## Σ9(221) grain boundary in Cu with substitutional S at the loose site (2-fold supercell)
r2SCAN (our DFT code, relaxing) results
energy of segregation per defect: -0.627 eV
excess free volume: 0.617 angstrom

## antimony diffusing across Si³⁺–O–Si⁴⁺ bridge 28 (∠Si–O–Si = 163°) at a rough SiO2/Si(001) interface strained by +5.0%
PET-MAD (a learned potential) results
energy of formation relative to the atom in the silicon crystal: 4.89 eV
energy barrier for the hop: 0.257 eV

## Σ5 (210) coincidence site lattice (CSL) boundary in Cu
r2SCAN (our DFT code, on a learned potential's structure, coarse mesh) results
specific grain-boundary energy: 1.01 J/m²

## oxygen adsorbed on Pt(111) strained by +6%
BEEF-vdW (VASP) results
adsorption energy ΔE_O at θ = 1/4 ML: -1.49 eV
O adsorption energy (θ = 1/4 → 1/2 ML): -1.08 eV
adsorption energy E_ads of the O added between 1/2 and 1 ML: -0.382 eV
ΔΦ at 1/4 ML: 0.21 eV

## Si migration along O-Si⁴⁺-O at the Si(001)/SiO2 interface under +0.7% strain (model A, around site 19, Si-O-Si angles 144° and 155°)
HSE06 (VASP, on a learned potential's structure) results
energy of formation relative to the atom in the silicon crystal: 2.87 eV
energy barrier for the hop: 2.40 eV

## W Σ9(114) GB + C_i (site 1, 2× cell)
r2SCAN (our DFT code, relaxing) results
energy of segregation per defect: -3.05 eV
specific grain-boundary energy: 1.50 J/m²
excess free volume: 0.383 angstrom

## a Σ13(510) grain boundary in Ir, second form, with Cl in hole 1 and Cl for its roomy atom
PET-MAD (a learned potential, grain ang: 16, relaxed ang: 12) results
energy of segregation per defect: -3.37 eV
excess free volume: 1.32 angstrom

## S hopping along O-Si⁴⁺-O in amorphous SiO2, model B (around 107: Si-O-Si 143° and 138°) at +8.0% strain
PET-MAD (a learned potential) results
reaction energy of the hop: -1.96 eV
energy barrier for the hop: 0.775 eV

## O/Re/Pt/Re(0001) at -3.8% strain
r2SCAN (our DFT code) results
adsorption energy ΔE_O at θ = 1/4 ML: -3.43 eV
O adsorption energy (θ = 1/4 → 1/2 ML): -3.40 eV
adsorption energy E_ads of the O added between 1/2 and 1 ML: -3.02 eV
frequency of the oxygen vibration normal to the surface at 1/4 ML coverage: 574 1/cm

## a-Ti0.62Si0.38/Si (contact sample 1, dopant: In_Si, plane 3, site 4, NN: 4 Si)
PET-MAD (a learned potential, unrelaxed) results
segregation energy E_seg from the bulk: -0.434 eV

## a-Ti0.50Si0.50/Si contact with Si-site S in the film (wide sample #3, site #1, neighbors 2 × Ti, 3 × Si)
a tunnelling model on HSE06 + spin-orbit coupling results
log₁₀ of the contact resistance-area product in Ω·cm²: -9.18

## B-decorated Σ17(410) boundary in W (interstitial position 1)
r2SCAN (our DFT code, on a learned potential's structure) results
area-specific resistance (ASR): 1.027 fΩ m²

## Al for Si in plane 4 (site 8, with 4 Si as neighbours) at a contact of amorphous Ti0.50Si0.50 on Si, wide sample 7
a tunnelling model on r2SCAN (VASP, relaxed) results
log₁₀ of the contact resistance-area product in Ω·cm²: -9.25

## C-decorated Ru (10-13) grain boundary (interstitial site 1 + loose substitutional site)
r2SCAN (our DFT code, relaxing) results
energy of segregation per defect: -0.247 eV
excess free volume: 0.924 angstrom
area-specific resistance (ASR): 0.7148 fΩ m²

## C–S co-doped Σ13(134) boundary of molybdenum (C in interstice 1, S substituted for Mo at the small-volume site)
LDA (CP2K, unrelaxed, basis: double-ζ polarised) results
area-specific resistance (ASR): 1.084 fΩ m²

## sample 4 of Si0.5Ge0.5 contacted by amorphous Ti0.33(Si,Ge)0.67 with the Si atom at site 1 of plane 4 (adjacent to 1 Ge and 3 Si) replaced by Se
a tunnelling model on r2SCAN (VASP, unrelaxed) results
log₁₀ of the contact resistance-area product in Ω·cm²: -9.45